Computed values

PBEsol run on orthorhombic CdCuB4H16 (Cmm2, #35) finished: calculated density = 2.217 g/cm3, mean distance to the closest neighbouring atom = 1.291 Å, lattice constant a = 7.553 Å, cell length b = 8.043 Å, lattice parameter c = 5.803 Å, mean distance between the copper site and the 12 closest atoms = 2.117 Å
PBEsol run on ScAlN2 (R-3m) finished: calculated density = 4.268 g/cm3, mean distance to the closest neighbouring atom = 2.109 Å, lattice constant a = 3.030 Å, lattice parameter c = 14.68 Å, mean distance between the aluminum site and the 6 closest atoms = 2.083 Å
PBEsol run on cubic barium arsenide (Ba4As3) (I-43d, #220), uniaxial [001] strain of -3% finished: calculated density = 5.500 g/cm3, mean distance to the closest neighbouring atom = 3.219 Å, minimum first-shell distance around Ba = 3.204 Å, longest center-to-vertex distance in the Ba coordination polyhedron = 3.812 Å, average Poisson strain = 0.718 %
PBEsol run on hexagonal scandium nitride (ScN) (P-6m2, #187) finished: calculated density = 4.260 g/cm3, mean distance to the closest neighbouring atom = 2.263 Å, lattice constant a = 3.078 Å, lattice parameter c = 2.802 Å, shortest interatomic distance involving Sc = 2.263 Å; vs experiment: ScN (cubic, Fm-3m): density = 4.21 g/cm³ (theoretical (fully dense) density)
PBEsol run on zinc-blende HfC finished: calculated density = 10.15 g/cm3, mean distance to the closest neighbouring atom = 2.163 Å, lattice constant a = 4.995 Å, shortest interatomic distance involving Hf = 2.163 Å; vs experiment: HfC (cubic, Fm-3m): density = 12.3 g/cm³ (293 K)
PBEsol run on Sn5Zn2O7 (C2/m) finished: calculated density = 6.169 g/cm3, mean distance to the closest neighbouring atom = 2.096 Å, lattice constant a = 14.57 Å, cell length b = 4.754 Å, lattice parameter c = 7.388 Å, conventional unit cell angle β = 118.4 degrees
PBEsol run on orthorhombic cobalt silicide (CoSi) (Pmmn, #59) finished: calculated density = 6.639 g/cm3, mean distance to the closest neighbouring atom = 2.322 Å, lattice constant a = 2.707 Å, cell length b = 3.391 Å, lattice parameter c = 4.742 Å, shortest interatomic distance involving Co = 2.322 Å; vs experiment: CoSi (cubic, P213): density = 6.6 g/cm³
PBE run on rhombohedral lithium niobium tantalum oxide (Li2NbTaO6) (R-3, #148) finished: calculated density = 5.870 g/cm3, mean distance to the closest neighbouring atom = 1.998 Å, lattice constant a = 5.210 Å, lattice parameter c = 13.85 Å, mean distance between the tantalum site and the 6 closest atoms = 1.999 Å